Relaxed structures from a DFT study of the reaction F* + H* → HF (ligand's removal by adsorbed hydrogen; following HF → F* + H*) on bare W(110)

They can include metastable forms and reference structures, such as a clean host or a free molecule. Learned potentials proposed many of the starting structures, and made any amorphous part.

A slab (W64), relaxed in r2SCAN+rVV10 with the first 32 atoms held:
64
Lattice="10.9511 0 0 -3.6504 10.3248 0 0 0 20" pbc="T T F"
W 0.913 1.291 6
W 3.65 1.291 6
W 6.388 1.291 6
W 9.126 1.291 6
W 0 3.872 6
W 2.738 3.872 6
W 5.475 3.872 6
W 8.213 3.872 6
W -0.913 6.453 6
W 1.825 6.453 6
W 4.563 6.453 6
W 7.301 6.453 6
W -1.825 9.034 6
W 0.913 9.034 6
W 3.65 9.034 6
W 6.388 9.034 6
W 0 0 8.235
W 2.738 0 8.235
W 5.476 0 8.235
W 8.213 0 8.235
W -0.913 2.581 8.235
W 1.825 2.581 8.235
W 4.563 2.581 8.235
W 7.301 2.581 8.235
W -1.825 5.162 8.235
W 0.913 5.162 8.235
W 3.65 5.162 8.235
W 6.388 5.162 8.235
W -2.738 7.744 8.235
W 0 7.744 8.235
W 2.738 7.744 8.235
W 5.475 7.744 8.235
W 0.913 1.291 10.479
W 3.65 1.29 10.479
W 6.388 1.291 10.479
W 9.126 1.29 10.479
W 0 3.872 10.479
W 2.738 3.872 10.479
W 5.475 3.872 10.478
W 8.213 3.872 10.479
W -0.912 6.453 10.479
W 1.825 6.453 10.479
W 4.563 6.453 10.479
W 7.301 6.453 10.479
W -1.825 9.034 10.479
W 0.913 9.034 10.479
W 3.65 9.034 10.479
W 6.388 9.034 10.479
W 0 0 12.641
W 2.738 0 12.642
W 5.476 0 12.642
W 8.213 0.001 12.641
W -0.912 2.581 12.641
W 1.825 2.581 12.641
W 4.563 2.581 12.642
W 7.3 2.582 12.641
W -1.825 5.162 12.641
W 0.912 5.163 12.642
W 3.65 5.163 12.641
W 6.388 5.162 12.641
W -2.738 7.743 12.641
W 0 7.744 12.641
W 2.738 7.744 12.641
W 5.476 7.743 12.641

A slab (FHW64), relaxed in r2SCAN+rVV10 with the first 32 atoms held:
66
Lattice="10.9511 0 0 -3.6504 10.3248 0 0 0 20" pbc="T T F"
W 0.913 1.291 6
W 3.65 1.291 6
W 6.388 1.291 6
W 9.126 1.291 6
W 0 3.872 6
W 2.738 3.872 6
W 5.475 3.872 6
W 8.213 3.872 6
W -0.913 6.453 6
W 1.825 6.453 6
W 4.563 6.453 6
W 7.301 6.453 6
W -1.825 9.034 6
W 0.913 9.034 6
W 3.65 9.034 6
W 6.388 9.034 6
W 0 0 8.235
W 2.738 0 8.235
W 5.476 0 8.235
W 8.213 0 8.235
W -0.913 2.581 8.235
W 1.825 2.581 8.235
W 4.563 2.581 8.235
W 7.301 2.581 8.235
W -1.825 5.162 8.235
W 0.913 5.162 8.235
W 3.65 5.162 8.235
W 6.388 5.162 8.235
W -2.738 7.744 8.235
W 0 7.744 8.235
W 2.738 7.744 8.235
W 5.475 7.744 8.235
W 0.912 1.293 10.466
W 3.66 1.287 10.488
W 6.382 1.289 10.494
W 9.128 1.287 10.464
W 0.002 3.874 10.474
W 2.745 3.871 10.479
W 5.47 3.875 10.487
W 8.215 3.87 10.481
W -0.912 6.451 10.481
W 1.827 6.452 10.477
W 4.559 6.454 10.479
W 7.304 6.452 10.48
W -1.825 9.033 10.481
W 0.919 9.029 10.478
W 3.64 9.037 10.478
W 6.387 9.033 10.475
W 8.226 0.008 12.634
W 10.942 0 12.634
W -0.893 2.578 12.637
W 1.821 2.571 12.629
W 7.378 2.598 12.607
W -1.821 5.168 12.648
W 0.923 5.162 12.638
W -0.002 7.737 12.636
W 5.465 7.749 12.633
W 8.209 7.725 12.642
W 2.731 7.759 12.639
W -0.95 10.3 12.605
W 5.507 0 12.707
W 4.526 2.569 12.711
W 3.649 5.154 12.653
W 6.41 5.17 12.656
H 4.934 4.277 13.764
F 5.103 1.311 14.33

A slab (FHW64), relaxed in r2SCAN+rVV10 with the first 32 atoms held:
66
Lattice="10.9511 0 0 -3.6504 10.3248 0 0 0 20" pbc="T T F"
W 0.913 1.291 6
W 3.65 1.291 6
W 6.388 1.291 6
W 9.126 1.291 6
W 0 3.872 6
W 2.738 3.872 6
W 5.475 3.872 6
W 8.213 3.872 6
W -0.913 6.453 6
W 1.825 6.453 6
W 4.563 6.453 6
W 7.301 6.453 6
W -1.825 9.034 6
W 0.913 9.034 6
W 3.65 9.034 6
W 6.388 9.034 6
W 0 0 8.235
W 2.738 0 8.235
W 5.476 0 8.235
W 8.213 0 8.235
W -0.913 2.581 8.235
W 1.825 2.581 8.235
W 4.563 2.581 8.235
W 7.301 2.581 8.235
W -1.825 5.162 8.235
W 0.913 5.162 8.235
W 3.65 5.162 8.235
W 6.388 5.162 8.235
W -2.738 7.744 8.235
W 0 7.744 8.235
W 2.738 7.744 8.235
W 5.475 7.744 8.235
W 0.913 1.285 10.492
W 3.658 1.286 10.483
W 6.39 1.287 10.476
W 9.131 1.284 10.478
W -0.005 3.872 10.465
W 2.737 3.873 10.485
W 5.477 3.871 10.482
W 8.212 3.869 10.474
W -0.911 6.456 10.464
W 1.825 6.456 10.475
W 4.56 6.455 10.479
W 7.299 6.453 10.48
W -1.83 9.042 10.492
W 0.908 9.042 10.477
W 3.649 9.037 10.477
W 6.382 9.038 10.481
W 5.456 0.002 12.643
W -0.898 2.601 12.633
W 4.588 2.577 12.647
W 7.301 2.577 12.637
W 1.823 2.657 12.625
W 0.885 5.192 12.631
W 6.386 5.151 12.645
W 9.128 5.154 12.637
W -0.02 7.742 12.633
W 2.726 7.741 12.638
W 5.457 7.733 12.635
W 8.195 7.687 12.613
W 4.584 10.323 12.638
W 10.937 0.03 12.697
W 3.654 5.182 12.669
W -0.893 10.29 12.694
H 3.309 3.485 13.746
F 1.377 0.033 14.307

A slab (FHW64), relaxed in r2SCAN+rVV10 with the first 32 atoms held:
66
Lattice="10.9511 0 0 -3.6504 10.3248 0 0 0 20" pbc="T T F"
W 0.913 1.291 6
W 3.65 1.291 6
W 6.388 1.291 6
W 9.126 1.291 6
W 0 3.872 6
W 2.738 3.872 6
W 5.476 3.872 6
W 8.213 3.872 6
W -0.913 6.453 6
W 1.825 6.453 6
W 4.563 6.453 6
W 7.301 6.453 6
W -1.825 9.034 6
W 0.913 9.034 6
W 3.65 9.034 6
W 6.388 9.034 6
W 0 0 8.235
W 2.738 0 8.235
W 5.476 0 8.235
W 8.213 0 8.235
W -0.913 2.581 8.235
W 1.825 2.581 8.235
W 4.563 2.581 8.235
W 7.301 2.581 8.235
W -1.825 5.162 8.235
W 0.913 5.162 8.235
W 3.65 5.162 8.235
W 6.388 5.162 8.235
W -2.738 7.744 8.235
W 0 7.744 8.235
W 2.738 7.744 8.235
W 5.476 7.744 8.235
W 0.921 1.289 10.492
W 3.645 1.288 10.493
W 6.39 1.286 10.465
W 9.127 1.293 10.464
W 0.009 3.87 10.476
W 2.731 3.877 10.482
W 5.476 3.871 10.484
W 8.217 3.873 10.475
W -0.909 6.453 10.477
W 1.821 6.454 10.477
W 4.562 6.454 10.483
W 7.303 6.451 10.479
W -1.819 9.03 10.481
W 0.904 9.037 10.479
W 3.648 9.032 10.475
W 6.389 9.033 10.48
W 5.488 0.021 12.634
W 8.205 0 12.637
W 4.635 2.604 12.626
W 7.337 2.566 12.631
W 10.043 2.562 12.634
W 0.922 5.144 12.643
W 3.638 5.184 12.647
W 9.127 5.151 12.639
W 2.733 7.743 12.638
W 5.466 7.736 12.645
W 8.21 7.722 12.636
W -0.009 7.763 12.639
W 7.252 10.288 12.613
W 1.786 2.589 12.694
W 6.405 5.172 12.669
W -0.879 10.321 12.697
H 4.921 4.284 13.747
F 2.3 1.303 14.307

A slab (FHW64), relaxed in r2SCAN+rVV10 with the first 32 atoms held:
66
Lattice="10.9511 0 0 -3.6504 10.3248 0 0 0 22.5" pbc="T T F"
W 0.913 1.291 6
W 3.65 1.291 6
W 6.388 1.291 6
W 9.126 1.291 6
W 0 3.872 6
W 2.738 3.872 6
W 5.476 3.872 6
W 8.213 3.872 6
W -0.913 6.453 6
W 1.825 6.453 6
W 4.563 6.453 6
W 7.301 6.453 6
W -1.825 9.034 6
W 0.913 9.034 6
W 3.65 9.034 6
W 6.388 9.034 6
W 0 0 8.235
W 2.738 0 8.235
W 5.476 0 8.235
W 8.213 0 8.235
W -0.913 2.581 8.235
W 1.825 2.581 8.235
W 4.563 2.581 8.235
W 7.301 2.581 8.235
W -1.825 5.162 8.235
W 0.913 5.162 8.235
W 3.65 5.162 8.235
W 6.388 5.162 8.235
W -2.738 7.744 8.235
W 0 7.744 8.235
W 2.738 7.744 8.235
W 5.476 7.744 8.235
W 0.922 1.289 10.493
W 3.645 1.288 10.493
W 6.39 1.286 10.465
W 9.127 1.293 10.464
W 0.009 3.87 10.476
W 2.731 3.877 10.483
W 5.476 3.871 10.484
W 8.217 3.873 10.475
W -0.909 6.453 10.477
W 1.821 6.454 10.477
W 4.562 6.454 10.483
W 7.303 6.451 10.479
W -1.819 9.03 10.481
W 0.904 9.037 10.479
W 3.648 9.032 10.475
W 6.389 9.033 10.48
W 5.488 0.021 12.634
W 8.206 -0.001 12.637
W 4.635 2.604 12.626
W 7.337 2.566 12.631
W 10.043 2.562 12.634
W 0.922 5.144 12.643
W 3.638 5.185 12.647
W 9.127 5.151 12.639
W 2.733 7.743 12.639
W 5.465 7.737 12.645
W 8.21 7.722 12.636
W -0.009 7.763 12.639
W 7.253 10.288 12.613
W 1.787 2.589 12.693
W 6.405 5.173 12.669
W -0.88 10.321 12.697
H 4.921 4.284 13.747
F 2.303 1.305 14.307
